First-principles data

Task: estimate the LDA (Quantum ESPRESSO, on a learned potential's structure, mesh ang: 32) result for a (10-12) grain boundary in ruthenium doped substitutionally with sulfur at the site of large local atomic volume.
Answer: segregation energy per defect -0.74 eV and boundary energy 0.4 J/m²

Task: estimate the HSE06 (our DFT code, on a learned potential's structure, mesh ang: 32) result for a Σ3(111) grain boundary in Cu with substitutional O at the tight site (7-fold supercell).
Answer: segregation energy per defect 0.26 eV and boundary energy 0.13 J/m²

Task: estimate the r²SCAN result for a Σ3(112) grain boundary in W with N at interstitial site 1.
Answer: segregation energy per defect -2.01 eV, boundary energy -1.78 J/m², excess volume 0.490 Å and specific resistance 1.358 fΩ m²

Q: What does r2SCAN (our DFT code, on a learned potential's structure, mesh ang: 32) give for the Mo Σ13(134) GB with the atom at its compressed site removed (2× supercell)?
A: The segregation energy per defect is -0.215 eV and the boundary energy is 2.879 J/m².

Q: What does HSE06 (VASP, on a learned potential's structure, coarse mesh) give for a Σ5(210) Cu GB with S_Cu at the tight site in a cell enlarged by a factor of 2?
A: The segregation energy per defect is -0.91 eV and the boundary energy is 0.35 J/m².

Task: estimate the r²SCAN result for a (10-15) grain boundary in Ru with S in hole 3 and C for its roomy atom.
Answer: segregation energy per defect -1.37 eV and excess volume 0.703 Å

Task: estimate the r²SCAN result for a (10-11) grain boundary in Ru with its roomy atom taken out.
Answer: segregation energy per defect 0.0400 eV, excess volume 0.934 Å and specific resistance 0.57 fΩ m²

Task: estimate the r2SCAN (our DFT code, on a learned potential's structure, mesh ang: 32) result for a Σ5(310) grain boundary in Mo with C in hole 1 and O in hole 2 and C for its tight atom.
Answer: segregation energy per defect -1.86 eV

Q: What does r2SCAN (VASP, on a learned potential's structure, coarse mesh, grain ang: 13, relaxed ang: 9) give for a Σ7(123) grain boundary in Rh with H at interstitial site 1, S at interstitial site 3, substitutional H at the loose site and substitutional P at the tight site?
A: The segregation energy per defect is -0.88 eV.

Task: estimate the PET-MAD (a learned potential) result for the Mo Σ3(112) grain boundary with S substituted at the loose site (2× supercell).
Answer: segregation energy per defect -0.86 eV and excess volume 0.541 Å

Q: What does r²SCAN give for a Σ13(320) grain boundary in Rh with S in hole 1 and P for its roomy atom and P for its tight atom?
A: The segregation energy per defect is -1.42 eV, the boundary energy is -1.05 J/m² and the excess volume is 1.75 Å.

Task: estimate the r²SCAN result for a Σ13(510) Mo grain boundary with O at interstitial site 1 and O substituted at the loose site.
Answer: segregation energy per defect -2.09 eV, boundary energy -0.69 J/m² and excess volume 1.34 Å

Task: estimate the r2SCAN (our DFT code, on a learned potential's structure, mesh ang: 32) result for a Σ5(310) grain boundary in Ir with substitutional Cl at the loose site.
Answer: segregation energy per defect -2.65 eV

Q: What does r2SCAN (VASP, on a learned potential's structure, cutoff ev: 450, mesh ang: 32) give for the Σ5(100) twist GB of Cu co-doped with C in interstitial position 1 and S on the tight Cu site?
A: The segregation energy per defect is -0.66 eV.

Q: What does r2SCAN (VASP, grain ang: 14, mesh ang: 42, relaxed ang: 9) give for a Σ11(113) grain boundary in Co with substitutional P at the loose site?
A: The segregation energy per defect is -0.19 eV.

Q: What does r2SCAN (our DFT code, on a learned potential's structure, mesh ang: 32) give for the Ru (21-30) grain boundary (structure 2) with C at interstitial site 1?
A: The segregation energy per defect is -1.32 eV.